NaHg (Pm-3m) | DFT (r2SCAN) | lowest plasma energy Ep over electric-field directions 7.29 eV | solar absorptance of a flat surface 13 % | plasmonic figure of merit −ε′/ε″ at 800 nm 12.29 | optical reflectivity at a wavelength of 800 nm 96 % | light transmittance τv of a layer of thickness 10 nm under daylight illumination 82 % | absolute reflectance anisotropy between polarizations at 800 nm 0 points
MgSc2O4 (Fd-3m) | HSE06, on the structure from r2SCAN, of the electrons alone, at long wavelengths | index of refraction calculated with HSE06 1.861 | optical birefringence from the HSE06 hybrid functional 0.000